Simulation summary

| Compound | Symmetry | Case | Method | Remark | Result |
|---|---|---|---|---|---|
| amorphous SiO2 with 4.1 OH/nm² | - | reaction O-H* + Hf(NMe2)4 → O-Hf(NMe2)3* + HNMe2 (Hf(NMe2)4 = tetrakis(dimethylamido)hafnium) at a full inhibitor layer of CF3COOH (bound by CF3COOH + OH* → C2O2F3* + H2O; 3.4 per nm²), less one molecule per cell,, 10 Pa gas pressure, 1.45 nm² cell | transition-state theory on HSE06-D3(BJ)//r²SCAN+rVV10 | not checked against measurements; from a constrained structure, not a true saddle; one patch of a glass that a learned potential made; the slab has a lower form; with estimated vibrations | log10(k/s⁻¹) from the adsorbed state at 250 °C 3.9 |
| hydrolytic scission of the Si–N linkage of Si(NH2)2F-NHSiH3, a molecular model of silicon nitride, facilitated by 1,2-diaminoethane in aqueous medium | - | 3 additional explicit water molecules, 1 M etchant, associative pathway, not the lowest path found | ωB97M-V/C-PCM//B3LYP-D4 | this method missed its lab check; ωB97M-V's Si-N barriers are far below those from measured etch rates | ΔG‡(25 °C, largest rise from reactants or any earlier minimum) 68.5 kJ/mol |
| SrNiSi3 | I4mm | r2SCAN lattice parameters and atomic positions | r2SCAN | - | average carrier speed at the Fermi level 7.31 ×10⁵ m/s |
| O interstitial in 10:1:1 (In:Ga:Zn) amorphous In-Ga-Zn oxide | - | at a site where it rests at charge 0 as a peroxide ion, with O bonded to In at 2.24 Å, Ga at 2.26 Å, In at 2.27 Å, and O bonded to In at 2.14 Å, In at 2.29 Å | r2SCAN | a learned potential made the glass; not checked against measurements, and a related check on crystals missed; the RPA puts such levels lower in energy; one site in one model | E_c − ε(2−/0) 0.30 eV |
| polar orthorhombic (Pca21) Hf0.5Zr0.5O2 with Al on 6.25% of the cation sites, Si on 3.12% of the cation sites and compensating vacancies on 1.56% of the O sites | - | stress-free, one quasi-random Zr15Hf14Al2SiO63 cell, single domain, axis 1 the long one and 3 along the polarization as counted from fluorite | HSE06 | not checked against measurements; the polar phase is strongly distorted | e33 -1.67 C m⁻²; e31 -2.17 C m⁻²; e32 -1.49 C m⁻²; e15 -0.43 C m⁻²; e24 0.70 C m⁻² |
| a-InGaZnO4 obtained at a quenching rate of 3 K ps⁻¹ | - | Zn atom (bonded to 4 O; 3.48 Å from the defect) at interstitial H (charge -1; as a hydroxyl; nearest metals Zn at 2.3 Å, Ga at 2.3 Å, In at 2.5 Å, Ga at 2.8 Å and In at 2.8 Å) | r2SCAN | not checked against measurements; a learned potential made the glass; it may ionize in a larger cell; metals trap two of the electrons, and in HSE06 such forms are almost never as stable as charge +1; without the cell's charged background, about 0.2 eV higher per unit of positive charge; with the core hole its sign may differ | Zn 1s binding energy shift in the initial-state approximation, relative to the Zn mean in the pristine film -0.33 eV; initial-state chemical shift of the Zn 1s XPS binding energy from the same atom's defect-free value -0.09 eV |
| a-InGaZnO (In:Ga:Zn = 5:1:6) | - | Zn atom (bonded to 4 O; 3.05 Å from the defect) at interstitial H (charge -1; as H on metal; nearest metals Zn at 1.7 Å, Zn at 1.8 Å, Zn at 2.7 Å, Zn at 3.1 Å and Zn at 3.2 Å) | HSE06 on r²SCAN geometries | such values missed their lab check; a learned potential made the glass; usually not the lowest form at this charge | ⁶⁷Zn quadrupole coupling C_Q (eQV_zz/h) -22.6 MHz |
| surface reaction AlCl2(ads) + CoCl2(ads) → AlCl3(ads) + CoCl(ads) on Al/Co-terminated CoAl(110) | - | - | rev-vdW-DF2 | this method puts whole depositions too far uphill; the program warned about an electronic state | Δ_rE for separately adsorbed species -0.14 eV |
| a-InGaZnO (In:Ga:Zn = 1:3:6) | - | H atom (neighbours Zn at 1.77 Å (which has 3 O), Zn at 1.84 Å (3 O), Zn at 1.84 Å (3 O); nearest O at 2.92 and 2.97 Å) at an O vacancy holding one H (charge +1; as H on metal; the missing O was bonded to 1 Ga and 3 Zn; nearest metals Zn at 1.7 Å, Zn at 1.9 Å, Zn at 2.2 Å, Ga at 2.9 Å and Zn at 2.9 Å) | r2SCAN | such values missed their lab check, which had only other elements; a learned potential made the glass | C_Q(²H) -0.040 MHz; asymmetry parameter of the nuclear quadrupole interaction 0.54 |
| Ir(111), with a quarter layer of O in fcc hollows (2×2) | - | Cl atom (in Cl5W; bonded to W, and to Ir of the surface; one of 2 alike) of reacted WCl6 (split into Cl5W (on Ir and O) and Cl (on Ir)), coverage 0.98 per nm² | r²SCAN ΔSCF on r²SCAN+rVV10 geometries | not checked against measurements; other products may be lower | Cl 2p3/2 CLS vs. W-bonded Cl in gas-phase WCl6 (WF of the adsorbate-free surface added) -1.79 eV; initial-state Cl 2p3/2 chemical shift referenced to W-bonded Cl in the free WCl6 molecule, after adding the surface's pre-adsorption work function 0.39 eV; electronic relaxation part of the work-function-corrected chlorine 2p3/2 XPS shift vs. Cl attached to W in WCl6 vapour (Φ of the adsorbate-free surface added) -2.18 eV |
| zinc-blende Si0.5Ge0.5 | F-43m | pair made of a silicon-site vacancy and a germanium-site vacancy (V_{Si}–V_{Ge}), an ordered alloy, charge -2, spin 1, about Cs symmetry, nucleus: Ge with 3 Si at 2.41 to 2.44 Å, 3.41 Å from the atom with the most spin | PBEsol on HSE06 geometries | not a gapped ground state in this method | site spin magnetisation (Voronoi-cell integration) 0.183 electrons |
| wurtzite aluminium nitride | - | sodium-on-aluminum substitution (Na_{Al}), charge -2, atom: N with 3 Al at 1.80 to 1.81 Å and 1 Na at 2.17 Å, 2.2 Å from the defect | PBEsol ΔSCF on r²SCAN geometries | such values missed their lab check | N 1s binding energy shift with respect to the pristine bulk -2.19 eV |